Simulation summary

| formula | case | method | remark | result |
|---|---|---|---|---|
| monoclinic HfO2(001) on amorphous SiO2 | Hf atom (bonded to 5 O at 1.93 to 2.28 Å; 2.0 Å from the defect's centre; 1.2 Å into the monoclinic HfO2 from the interface) at an O vacancy (charge 0; 2.5 Å into the monoclinic HfO2 from the interface) in a stack | r2SCAN ΔSCF on HSE06 geometries | atoms' shifts narrowly missed their lab check; one small model of the interface; the frozen core made Hf's shifts 21% too large in test molecules | Hf 4f XPS chemical shift from the mean line inside the monoclinic HfO2 layer of the defect-free stack -0.76 eV |
| monoclinic hafnium dioxide | In–S defect pair (InHf–SO), charge -1, on the O site with 3 Hf at 2.04 to 2.14 Å, atom: Hf with 6 O at 2.04 to 2.27 Å and 1 S at 2.53 Å, 2.5 Å from the defect | PBEsol ΔSCF on r2SCAN geometries | such values missed their lab check, which had only other elements; the frozen core may make Hf's shifts 10 to 20% too large | ΔBE(Hf 4f) vs. defect-free bulk -0.32 eV |